DFT results

r2SCAN+D3(BJ) gives an Ir-for-Sb substitution in Y₃SbO₇ [Cmcm] (sublattice concentration 1/4) a net magnetic moment of the simulation cell (spin only) of 2 μ_B and a largest on-site spin moment of 1.037 μ_B.
optB88-vdW gives a neutral Ga-on-Ge antisite in GaGe₂Sb [I-42d] (32-atom cell, chemical potentials of the pure elements) (remark: doubtful: it includes the strain energy of another functional's geometry) a formation energy E_f of -0.05 eV.
HSE06 hybrid DFT predicts that a F-for-C substitution in Zr₂C [C2/m] (sublattice concentration 1/12) (remark: doubtful: it includes the strain energy of another functional's geometry) has a substitution energy E_sub of -0.68 eV.
r2SCAN meta-GGA predicts that a (1 1 0)-oriented Mg₄La₂PtAg surface [Amm2] (t_film = 9.7 Å) has a DOS within ~0.2 eV of EF of 0.714 states/eV per atom.
MGGAC gives Ta₅Mo₄ [I4/mmm] a DOS within ~0.2 eV of EF of 0.677 states/eV per atom.
r2SCAN+SOC predicts that the neutral N vacancy (site 3 of 3) in Hf₂Zr₃C₂N₃ [Cm] (30-site supercell) has a DOS within ~0.4 eV of EF of 0.215 states/eV per atom.
DFT (PBEsol) gives a (10-11)-oriented Sn₃As₂S₆ surface [P-3] (t_film = 13.2 Å) an electron affinity of 3.59 eV.
DFT (PBEsol) gives a Rb-for-Sr substitution in SrCa₃O₄ [Pm-3m] (sublattice concentration 1/8) a net magnetic moment of the simulation cell (spin only) of 1 μ_B and a largest on-site spin moment of 0.151 μ_B.
optPBE-vdW predicts that KLiMnCl₆ [P312] has a largest on-site spin moment of 2.835 μ_B.
r2SCAN meta-GGA gives a Pd-for-Pt substitution (site 2 of 2) in Pt₂Al [Pnma] (Pd doping level: 6.25%) a DOS within ~0.4 eV of EF of 0.338 states/eV per atom.
GAM gives a neutral interstitial C atom in Ag₁₂Zn₃Ga [P4/mmm] (32-site supercell) (remark: doubtful) a DOS within ~0.4 eV of EF of 0.256 states/eV per atom.
DFT (PBEsol) predicts that a (1 0 0)-oriented LaSnSe surface [I4/mmm] (t_film = 8.4 Å) has a surface energy per unit area of 0.89 J/m2.